Computed values

| Crystal | Space group | System | Theory | Remark | Result | lab value |
|---|---|---|---|---|---|---|
| NbW2MoSe8 | Pmm2 | neutral Mo-on-W antisite (site 1 of 2), 24-atom cell, from the pure elements | PET-OMat-S (machine-learned potential) | doubtful: it includes the strain energy of another functional's geometry | defect formation enthalpy ΔH_f -0.3 eV | - |
| Pt2GeSi | - | (100) film, about 7 Å thick (on the ordered crystal's own axes), with Sn for the outermost Ge | DFT-LDA | - | ⟨d_NN⟩ 2.415 Å; separation of the outermost nuclei along the surface normal 6.319 Å; substituent–host NN distance in the slab 2.683 Å | - |
| SnGeO4 | Cmmm | (010) surface, 13.1 Å film | GGA-PBEsol | - | ionization potential (IP) 7.5 eV | - |
| InScN2 | Pmmn | - | PET-MAD-S 1.6 (machine-learned potential) | - | V/N 12 Å3/atom | - |
| BiSbS₃ | C2/m, No. 12 | sheet, 2-layer-thick film | DFT-LDA | - | calculated smallest direct gap 0.521 eV | - |
| TaAs | I41md | (100) surface, 8.7 Å film | GGA-PBE | - | specific surface energy 2.3 J/m2 | - |
| Hg3Bi2S2Cl8 | C2/m | Pb substituting for Bi, 16.7% Pb | DFT-LDA | - | total magnetic moment per cell 0.993 Bohr magnetons; maximum site-projected spin moment 0.166 Bohr magnetons | - |
| Nb₂CSb MAX phase(112̄0) | - | film thickness 5.0 Å | r²SCAN+SOC | - | average DOS within approximately ±0.2 eV of the Fermi level 0.686 states/eV per atom | - |
| CrMoCN | Pmm2 | neutral Cr vacancy, 32-atom cell | GGA-PBE | - | average DOS within approximately ±0.4 eV of the Fermi level 0.360 states/eV per atom | - |
| antiperovskite Sr3PbO | Pm-3m | - | PBE+D3(BJ) | - | heat of formation -1.5 eV/atom | - |
| Ba₃AlNbO₇ | I4mm, No. 107 | neutral interstitial lithium (Liᵢ), 24 atoms per supercell | GGA-PBE | doubtful | total magnetic moment per cell 0.120 Bohr magnetons; maximum site-projected spin moment 0.043 Bohr magnetons | - |
| Cs₉K₃In₂As₆ | Pm, No. 6 | - | r²SCAN+D3(BJ)-ATM | doubtful: it includes the strain energy of another functional's geometry | heat of formation -0.6 eV/atom | - |
| WMoO4 | Cmmm | (010) surface, 7.0 Å film | r²SCAN | - | average DOS within approximately ±0.2 eV of the Fermi level 0.401 states/eV per atom | - |
| Hg₄Te₃Se | P4̄3m, No. 215 | - | GGA-PBEsol | doubtful | heat of formation -0.2 eV/atom | - |
| Ga₂AlP₂As(112̄0) | P3m1, No. 156 | film thickness 9.8 Å | SevenNet-l3i5 (machine-learned potential) | - | specific surface energy 0.7 J/m2 | - |
| W₃CrMo₂N₆ | R3, No. 146 | - | PET-OMat-S (machine-learned potential) | - | B_0 334 GPa | - |
| bismuth oxyselenide(101) | I4/mmm, No. 139 | film thickness 3.7 Å | r²SCAN | - | specific surface energy 0.4 J/m2 | - |
| silica(110) | I4̄, No. 82 | film thickness 6.3 Å | optB88-vdW | - | electron affinity 4.8 eV | SiO2 (phase not stated): electron affinity 0.9 eV |
| Zn₂CdS₃ | Cmc2₁, No. 36 | - | GGA-PBE | - | V/N 22 Å3/atom | - |
| Pd | Fm-3m | (001) surface, 5.9 Å film | r²SCAN | - | specific surface energy 1.7 J/m2 | Pd (fcc, Fm-3m): mean surface energy 2.1 J/m² |
| nickel(II) sulfide | Fm3̄m, No. 225 | - | r²SCAN | doubtful: it includes the strain energy of another functional's geometry | heat of formation -0.3 eV/atom | NiS (α): formation enthalpy -82 kJ/mol |
| WSSe | P3̄m1, No. 164 | sheet, 4-layer-thick film | r²SCAN+rVV10 | - | ionization potential (IP) 5.9 eV | - |
| YTiGe(100) | P4/nmm, No. 129 | film thickness 8.0 Å | revPBE | - | average DOS within approximately ±0.2 eV of the Fermi level 1.288 states/eV per atom | - |
| Ti₂TaNbCo₁₂ | I4/mmm, No. 139 | - | r²SCAN | doubtful: it includes the strain energy of another functional's geometry | heat of formation -0.1 eV/atom | - |
| ZrV₂ | I4₁/amd, No. 141 | hafnium incorporated on the zirconium sublattice (Hf_Zr), doped at 1 in 8, biaxially strained by -1.2% in the (001) plane | DFT-LDA | - | average DOS within approximately ±0.4 eV of the Fermi level 1.737 states/eV per atom | - |
| In₃PAs₂ | Pmm2, No. 25 | - | r²SCAN | - | heat of formation -0.4 eV/atom | - |
| gamma′-trinickel aluminide(111) | - | film thickness 6.1 Å | SevenNet-l3i5 (machine-learned potential) | - | specific surface energy 2.0 J/m2 | - |
| Ga₄ScAlN₆ | Cm, No. 8 | - | r²SCAN+D3(BJ) | - | one-third of the trace of the high-frequency dielectric tensor 5.397; long-wavelength index of refraction (isotropic average) 2.323 | - |
| Al₄AsP₃O₁₆ | I4̄, No. 82 | - | HSE06@PBE | - | calculated electronic band gap 6.8 eV | - |
| SnGe₄Se₂Te₃(010) | Cm, No. 8 | film thickness 4.1 Å | rSCAN | - | calculated electronic band gap 0.8 eV | - |
| Mg₃RuC₄(100) | Immm, No. 71 | film thickness 8.5 Å | r²SCAN+D3(BJ) | - | vacuum work function 3.6 eV | - |
| La3NbO7 | Cmcm | - | GGA-PBE | - | calculated widest DOS gap near the Fermi level E_F 2.923 eV; calculated highest occupied to lowest unoccupied eigenvalue gap 2.923 eV | La3NbO7 (phase not stated): band gap 3.9 eV (powder) |